Simulation summary

compound; system; method; remark; Bader charge of the attacked Y [e]; Bader charge of the leaving O [e]; Bader charge of the molecule's attacking H [e]; Bader charge of the transferred H [e]
vitreous Y2O3; reaction Y-O + H2 → Y-H + H-O of one molecule with one Y-O bond, at one 2.29 Å bond picked for a low transition state, with the attacked Y bonded to 6 O, and the leaving O to 3 Y at angles of 104° and 151° to the bond, at the transition state; r2SCAN+rVV10; "a learned potential made the glass; the attacked bond doesn't fully break"; 2.21; -1.38; -0.38; 0.27